crystal, case, theory, remark, "energy change from the stoichiometric interface (relative to F2 at 0 K, uncorrected) [eV per F added]"
polar orthorhombic Hf0.5Zr0.5O2(001) thin film (space group Pca2_1) with silicon-terminated CoSi2(001) top and bottom electrodes shorted together, "8 cation planes thick, ordered alloy, fluorite-type CoSi2 strained to fit the film, abrupt single-domain model, polarization counted from cubic fluorite, with 1/2 F added for each outermost cation at its top interface, polarized toward the top interface", LDA on r²SCAN+rVV10 geometries, not checked against measurements; the electrode is strained by up to 5.1%; includes any change in the interface's reconstruction, -3.65